chloromagnesite (anhydrous magnesium chloride), +2.4% equibiaxial strain in (0001), other strain components zero / HSE06@PBE / calculated band gap: 6.65 eV [measured: unstrained MgCl2 (R-3m): band gap 9.2 eV]
diniobium pentoxide (Nb2O5) [Pbam, #55], uniaxial [010] strain of +1% / WC (remark: doubtful) / hole mass (harmonic mean over directions): 3.810 m_e
In2GaAl3N6 [Cm] / GGA-PBEsol / shortest distance from In to its first shell of neighbours: 2.085 Å / longest distance from In to its first shell of neighbours: 2.168 Å
Hg3SeTe2 [P3m1, #156] / LDA / density: 8.233 g/cm³ / mean distance to the nearest neighbour: 2.706 Å / lattice constant a: 4.468 Å / lattice constant c: 10.92 Å / mean distance from the Hg site to its 4 nearest neighbours: 2.735 Å
TiZrMg2O6 [P4/mmm, #123], input structure: Cmmm, pressure: 5 GPa / rigid-ion Morse (force field) / enthalpy relative to the P4/mmm structure: 0.000 meV/atom
hafnium zirconate (HfZrO4) [P-4m2, #115], +2.4% (100) biaxial strain / GW (G0W0 from PBE) / calculated band gap: 5.83 eV
delafossite copper aluminum dioxide [R-3m, #166] / GW (G0W0 from PBE) / calculated smallest direct gap: 3.510 eV
SrSbP [P4/nmm, #129], +2.4% (001) biaxial strain / r²SCAN / strain normal to the (001) plane: -0.435 %
AuPd2 [Cmcm, #63], at 2 GPa / PET-OMat-S (machine-learned potential) / volume: 15.9 Å³ per atom
PdCoFe6 [Amm2, #38], at the lattice parameters of Fe6CoNi / GGA-PBE / net moment: 2.13 μB per atom
YbGeP2 [P3m1, #156] / LDA / calculated band gap: 0.00 eV
Zn2HgCdSe4 [P3m1, #156], P3m1 ordering, 10% unlike pairs / RPBE+D3 (remark: doubtful: it includes the strain energy of another functional's geometry) / energy relative to the P3m1 order with 20% unlike pairs: 0.626 meV/atom